formula & symmetry & case & theory & remark & calculated electronic band gap [eV] & experiment \\
\hline
(110) tetragonal HfPdCu surface & P4/mmm, No. 123 & 4.7 Å thick layer & HSE06 & - & 0.00 & - \\
cubic SrPdSi & P2₁3, No. 198 & - & HSE06 & - & 0.00 & - \\
Au2AgZn & P4/mmm & (110) surface, 6.3 Å film & r²SCAN+D3(BJ) & - & 0.00 & - \\
(010) monoclinic Sc₆GeTe₅ surface & C2/m, No. 12 & 12.2 Å thick layer & HSEsol & - & 0.00 & - \\
NiGa3 & P42/mnm & - & HSE06 & - & 0.00 & - \\
(0001) rhombohedral Ta₃Mo₄ surface & R3̄m, No. 166 & 6.5 Å thick layer & PBEsol & - & 0.00 & - \\
(100) orthorhombic Pt₃Si surface & - & 8.3 Å thick layer & HSE06 & - & 0.00 & - \\
RhNbSe2Te2 & Pm & sheet, 2 layers & r²SCAN+D3(BJ) & - & 0.00 & - \\
orthorhombic LaO₂ & Amm2, No. 38 & - & HSE06 & - & 4.28 & - \\
(112̄0) trigonal RaCd₂As₂ surface & P3̄m1, No. 164 & 6.8 Å thick layer & TM & - & 0.29 & - \\
monoclinic Rb₂NaIrBr₆ & C2/m, No. 12 & - & PBEsol & - & 1.65 & - \\
tetragonal WRh₃Al₂ & P4/mmm, No. 123 & - & optPBE-vdW & - & 0.00 & - \\
(100) monoclinic Ba₂Sr₃Ca₄ surface & C2/m, No. 12 & 8.3 Å thick layer & HISS+SOC & - & 0.00 & - \\
(001) cubic CdZrF₆ surface & Fm3̄m, No. 225 & 4.2 Å thick layer & GAM & - & 4.60 & - \\
(112̄0) rhombohedral In₅As₂Sb₃ surface & R3̄m, No. 166 & 6.1 Å thick layer & HISS & - & 0.00 & bulk InAs0.4Sb0.6 (alloy, F-43m): optical gap = 0.1 eV (298 K, approximate composition of gap minimum; may be raised by Moss-Burstein shift, optical absorption) \\
LaPt2Ga & P63/mmc & (11-20) surface, 10.9 Å film & PBEsol & - & 0.00 & - \\
(010) monoclinic InGa₃N₂As₂ surface & Cm, No. 8 & 5.4 Å thick layer & HSE03 & - & 0.85 & - \\
(001) tetragonal LiUN₂ surface & I4₁/amd, No. 141 & 16.5 Å thick layer & HSE06 & doubtful & 1.62 & - \\
Ce2GeCl2 & P-3m1 & - & rev-vdW-DF2 & - & 0.00 & - \\
(100) orthorhombic MgZn₄Se₄Te surface & Imm2, No. 44 & 8.2 Å thick layer & HSEsol & - & 2.54 & - \\
tetragonal WRh₂Al & P4/mmm, No. 123 & - & HSE06 & - & 0.00 & - \\
hexagonal Mg₃Y₃Au₂Ga & P6̄2m, No. 189 & - & HSE06 & - & 0.00 & - \\
La5Zn4Al & P4/mmm & - & HSE06 & - & 0.00 & - \\
Fe2Zr3Si4 & C2/m & - & HISS & - & 0.00 & - \\
rutile TiO2 & P42/mnm & - & HSE06 & - & 3.30 & band gap = 3.0 eV (rutile) \\
monoclinic Y₂CrMnO₆ & P2₁/c, No. 14 & - & HSEsol & not the ground state & 2.28 & - \\
Sc2InN3 & Pmmn & (100) surface, 9.6 Å film & HSE12 & - & 1.26 & - \\
(100) tetragonal GaAl₄As₄Sb surface & I4̄m2, No. 119 & 4.1 Å thick layer & HSE06 & - & 2.04 & - \\
CsAcS2 & R3m & (11-20) surface, 6.6 Å film & r²SCAN+rVV10 & - & 2.42 & - \\
(100) monoclinic Eu₂CN₂Cl₂ surface & C2/m, No. 12 & 9.4 Å thick layer & PBEsol & - & 0.25 & - \\
ZnMoO4 & P21/c & - & HSE06 & - & 5.97 & ZnMoO4 (wolframite, P2/c): band gap = 3.22 eV \\
(100) tetragonal NbRu₃ surface & I4/mmm, No. 139 & 3.8 Å thick layer & optB88-vdW & - & 0.00 & bulk NbRu3 (phase not stated): band gap = 0 eV (a metal, no gap) \\